Simulation summary

When the (110) surface of Na2ClF in P4/mmm (8.0 Å film) is calculated with DFT (PBEsol), the specific surface energy is 0.1 J/m^2.

We ran vdW-DF2 on a neutral O-site vacancy (next to 1 Ge and 2 Hf) in HfGeO₄ in Cmmm (periodic cell with 24 atoms) and found that its calculated widest band gap in the vicinity of the Fermi level is 1.680 eV and its calculated energy of the lowest unoccupied state relative to the highest occupied state is 1.680 eV.

We ran DFT (PBE) on a neutral N vacancy in δ′-Ti2N in I41/amd (30-atom cell) and found that its D(E) averaged from about 0.4 eV below to about 0.4 eV above EF is 0.613 states/eV per atom.

We ran DFT-LDA on a free-standing 2D crystal of In₂SeS in R3m (4 ML) (remark: doubtful) and found that its CBM depth below vacuum is 5.5 eV.

When GaBNSb in R3m is calculated with rev-vdW-DF2, the D(E) averaged from about 0.4 eV below to about 0.4 eV above EF is 0.128 states/eV per atom.

When Zn₂Cd₃S₄Te in I4̄m2 is calculated with PET-OMat-S (machine-learned potential), the C44 is 23.84 GPa, the frequency of the highest optical mode at Γ in the computed cell is 282.5 cm-1 and the alloy formation enthalpy from the I4̄m2 parent compounds Zn₅S₄Te and Cd₅S₄Te is 14.31 meV/atom.

We ran DFT (PBEsol) on Nb substituting for Ta in Ta₃Pb in Pm3̄n (1 out of 24) and found that its unit-cell edge length a is 5.309 Å, its average nearest-neighbor distance at the 14-coordinate dopant site is 3.088 Å and its ΔV/V (per-atom volumes) is 0.011 %.

When the (010) face of GeSiO₄ in Pc (slab thickness = 7.1 Å) is calculated with DFT (PBEsol), the CBM depth below vacuum is 4.9 eV.

When the (110) surface of FeAl in Pm-3m (8.3 Å film) is calculated with DFT (PBEsol), the WF is 4.6 eV.

We ran Stillinger-Weber (force field) on CdHg₂S₃ in Cmc2₁ and found that its polycrystalline shear modulus in the Voigt-Reuss-Hill approximation is 29.35 GPa, its VRH-averaged elastic modulus E is 76.66 GPa, its frequency of the highest optical mode at Γ in the computed cell is 362.2 cm-1, its alloy formation enthalpy from the P63mc parent compounds CdS and HgS is 0.023 meV/atom, its Poisson's ratio (Voigt–Reuss–Hill average) is 0.306 and its isotropic aggregate VP is 3.947 km s⁻¹.

When the (100) face of Hg₂ZnSeTe₂ in Imm2 (slab thickness = 8.8 Å) is calculated with DFT (PBEsol), the specific surface energy is 0.2 J/m^2.

We ran DFT (PBE) on a neutral Te-site vacancy in 1T-PtTe₂ (supercell of 27 atoms, under platinum-rich conditions) (remark: doubtful: it includes the strain energy of another functional's geometry) and found that its defect formation enthalpy ΔHf is 1.1 eV.

We ran DFT (PBEsol) on the (112̄0) face of Al₂PAs in R3m (slab thickness = 7.9 Å) and found that its specific surface energy is 0.9 J/m^2.

When SnGeSSe in R3m is calculated with PET-OMat-S (machine-learned potential) (remark: without LO-TO splitting), the highest optical phonon frequency at Γ is 223 cm-1.

We ran PBE+D3 on the (112̄0) face of WZ GaAs (slab thickness = 12.0 Å) (remark: doubtful: it includes the strain energy of another functional's geometry) and found that its specific surface energy is 0.7 J/m^2. As measured, GaAs (zinc-blende, F-43m) has a surface energy of 0.86 J/m² ((110) face).

When As₂Sb₂S₃Te₃ in C2/m is calculated with DFT (PBE), the ΔHf is -0.1 eV per atom.

When Ga₆As₂PSb₃ in P31m is calculated with r2SCAN meta-GGA, the D(E) averaged from about 0.4 eV below to about 0.4 eV above EF is 0.038 states/eV per atom.

When the (100) surface of AlB2N3 in Imm2 (8.2 Å film) is calculated with LAK (remark: doubtful: it includes the strain energy of another functional's geometry), the specific surface energy is 1.8 J/m^2.

When a neutral Ga antisite on the In site (site 2 of 4) in a sheet of In₄Ga₂Se₅S (vs. pure elements, 36 atoms/cell) is calculated with PET-MAD-S 1.6 (machine-learned potential), the defect formation enthalpy ΔHf is 0.0 eV.

When the (112̄0) face of Si₃Ge₂Sn in P3m1 (H-capped slab of thickness 8.1 Å) is calculated with RPBE (remark: doubtful: it includes the strain energy of another functional's geometry), the surface energy γ relative to the bulk crystal and gas-phase H₂ is 0.008 J/m^2.

When a sheet of NbSe2 in P63/mmc (1 layer) is calculated with PBE+D3(BJ), the D(E) averaged from about 0.2 eV below to about 0.2 eV above EF is 0.691 states/eV per atom.

We ran DFT-LDA on Hf₂NiPtGe₂ in P4̄m2 (remark: doubtful: it includes the strain energy of another functional's geometry) and found that its ΔHf is -0.9 eV per atom.

When W₂MoSi₆ in C222 is calculated with r²SCAN+rVV10 (remark: doubtful: it includes the strain energy of another functional's geometry), the ΔHf is -0.3 eV per atom.

We ran DFT (PBE) on the (100) face of Ga₃Al₂As₃Sb₂ in I4̄m2 (slab thickness = 6.3 Å) and found that its mean distance to the closest neighbouring atom is 2.530 Å, its film thickness (nucleus to nucleus) is 4.948 Å and its shortest interatomic contact is 2.475 Å.

We ran PET-MAD-S 1.6 (machine-learned potential) on TaMoN₂ in P3̄m1 and found that its polycrystalline shear modulus in the Voigt-Reuss-Hill approximation is 183.7 GPa, its VRH-averaged elastic modulus E is 454.7 GPa, its C11 is 458.6 GPa, its C12 is 171.2 GPa, its C13 is 197.6 GPa and its C33 is 568.6 GPa.

We ran DFT (PBE) on the (010) face of M'-YTaO₄ in P2/c (slab thickness = 5.4 Å) and found that its CBM depth below vacuum is 2.8 eV.

When the (101̄0) face of WN in P6₃mc (slab thickness = 7.6 Å) is calculated with DFT (PBE), the D(E) averaged from about 0.4 eV below to about 0.4 eV above EF is 0.587 states/eV per atom.

We ran r2SCAN meta-GGA on the (010) face of WMoO₄ in Cmmm (slab thickness = 3.5 Å) and found that its D(E) averaged from about 0.2 eV below to about 0.2 eV above EF is 0.772 states/eV per atom.

We ran PBE+D3(BJ) on a sheet of 3R-NbS2 in R3m (1 layer) and found that its WF is 6.0 eV.

We ran DFT-LDA on the (112̄0) face of SnPbSTe in R3m (slab thickness = 6.6 Å) and found that its calculated Eg^dir is 0.428 eV.

When the (001) surface of alpha-cristobalite SiO2 in P41212 (8.8 Å film) is calculated with PBE+D3(BJ), the E_vac − E_VBM is 8.0 eV. When SiO2 (amorphous) is measured, the ionisation energy is 9.4 eV.

When Al₅InGa₂P₆As₂ in P1 is calculated with r²SCAN+rVV10 (remark: doubtful: it includes the strain energy of another functional's geometry), the ΔHf is -0.6 eV per atom.